{"compound": "extra O atom at an interstitial site near the amorphous HfO₂/amorphous In₂O₃ interface", "system": "1.1 Å into the amorphous In2O3 from interface 2, bonded to 2 In + 1 O at charge +2, bonded to 1 Hf + 3 In at charge -2", "method": "HISS", "remark": "one site in one model; a metastable level in HSE06; the glass itself may hold the carrier; includes a wider rearrangement of the stack; the defect moves or rebonds away from this site; not converged with the cell's size; its depth differs with its charge; the same calculation in HSE06 missed its lab check", "thermodynamic charge-state transition energy (+1/0) measured from the valence band top of amorphous In₂O₃ [eV]": 0.72}